Calculated properties

## ordered Zn0.25Hg0.75S (Cm, #8)
PET-OMAD-S (machine-learned potential) results
wavenumber of the lowest-lying optical phonon at the Brillouin zone centre (negative if imaginary): 21.47 1/cm

## Rb4Pd3Ni3S8 (C2, #5)
SevenNet-0 (machine-learned potential) results
wavenumber of the lowest-lying optical phonon at the Brillouin zone centre (negative if imaginary): 13.63 1/cm

## TaVS5 (C2/m, #12)
PET-MAD-S 1.6 (machine-learned potential) results
wavenumber of the lowest-lying optical phonon at the Brillouin zone centre (negative if imaginary): -198.7 1/cm

## MoSSe (P-3m1, #164)
MACE-MPA-0+D3(BJ) (machine-learned potential) results
wavenumber of the lowest-lying optical phonon at the Brillouin zone centre (negative if imaginary): 20.12 1/cm

## CoNiSi4 (P4/mmm, #123)
DFT-r2SCAN results
wavenumber of the lowest-lying optical phonon at the Brillouin zone centre (negative if imaginary): 192.4 1/cm

## ordered Zr0.5Ti0.5Cl4 (P2, #3)
PBE+D3(BJ) results
wavenumber of the lowest-lying optical phonon at the Brillouin zone centre (negative if imaginary): 45.10 1/cm
average electronic part of the relative permittivity: 3.649
zero-frequency electronic refractive index (directional average): 1.910

## cotunnite-type CaF2
DFT-PBE results
wavenumber of the lowest-lying optical phonon at the Brillouin zone centre (negative if imaginary): 81.64 1/cm
average electronic part of the relative permittivity: 2.401
zero-frequency electronic refractive index (directional average): 1.550
experiment: CaF2 (Fm-3m): electronic permittivity 2.04, refractive index 1.4 (approximate)

## AlVO3 (R3c, #161)
PET-OMat-S (machine-learned potential) results
wavenumber of the lowest-lying optical phonon at the Brillouin zone centre (negative if imaginary): 233.9 1/cm

## La3Pt (P63/mmc)
PET-OMat-S (machine-learned potential) results
wavenumber of the lowest-lying optical phonon at the Brillouin zone centre (negative if imaginary): -67.41 1/cm

## Ga3PAs2 (Imm2, #44), in the unit cell of In3PAs2
DFT-PBE results
wavenumber of the lowest-lying optical phonon at the Brillouin zone centre (negative if imaginary): 78.89 1/cm

## ordered Ga0.5In0.5As0.5Sb0.5 (R3m, #160)
SevenNet-0 (machine-learned potential) results
wavenumber of the lowest-lying optical phonon at the Brillouin zone centre (negative if imaginary): 50.76 1/cm

## KZrPBr2 (P-6m2, #187)
PET-MAD-S 1.6 (machine-learned potential) results
wavenumber of the lowest-lying optical phonon at the Brillouin zone centre (negative if imaginary): 65.18 1/cm

## SnZnSSe (R3m)
MACE-MPA-0 (machine-learned potential) results
remark: doubtful: it relaxed to a cell whose proportions differ from the given one's by over 8%
wavenumber of the lowest-lying optical phonon at the Brillouin zone centre (negative if imaginary): 15.18 1/cm

## Co2Ni5 (Immm)
PET-OMat-S (machine-learned potential) results
wavenumber of the lowest-lying optical phonon at the Brillouin zone centre (negative if imaginary): 92.38 1/cm

## In2Al3P2As3 (R3m), at 8 GPa
DFT-PBEsol results
wavenumber of the lowest-lying optical phonon at the Brillouin zone centre (negative if imaginary): 29.54 1/cm

## anatase TiO2 (I4_1/amd, #141), [001] axis strained uniaxially by -0.75%
PET-OMat-S (machine-learned potential) results
wavenumber of the lowest-lying optical phonon at the Brillouin zone centre (negative if imaginary): 96.30 1/cm

## Ti4O7Te (Pmm2, #25)
MACE-MPA-0 (machine-learned potential) results
wavenumber of the lowest-lying optical phonon at the Brillouin zone centre (negative if imaginary): 32.26 1/cm

## Cd3Ag2Cu7 (P-4m2, #115)
PET-OMat-S (machine-learned potential) results
wavenumber of the lowest-lying optical phonon at the Brillouin zone centre (negative if imaginary): 56.15 1/cm

## RhNiAl2 (P4/mmm, #123)
PW91 results
wavenumber of the lowest-lying optical phonon at the Brillouin zone centre (negative if imaginary): 147.6 1/cm

## SnZnTe2 (R-3m)
SevenNet-l3i5 (machine-learned potential) results
wavenumber of the lowest-lying optical phonon at the Brillouin zone centre (negative if imaginary): -71.59 1/cm

## PbCaTa2O6 (I-42m)
MACE-MPA-0 (machine-learned potential) results
wavenumber of the lowest-lying optical phonon at the Brillouin zone centre (negative if imaginary): -80.07 1/cm

## HfWN2 (P-6m2, #187)
PET-OMat-S (machine-learned potential) results
wavenumber of the lowest-lying optical phonon at the Brillouin zone centre (negative if imaginary): 114.5 1/cm

## Bi2Te3 (R-3m, #166), under biaxial strain of +2.4% in the (0001) plane
GFN1-xTB (tight binding) results
wavenumber of the lowest-lying optical phonon at the Brillouin zone centre (negative if imaginary): 40.88 1/cm

## CsLuS2 (R-3m)
DFT-PBEsol results
wavenumber of the lowest-lying optical phonon at the Brillouin zone centre (negative if imaginary): 57.08 1/cm
average electronic part of the relative permittivity: 5.418
zero-frequency electronic refractive index (directional average): 2.328
birefringence Δn (n_e − n_o): -0.152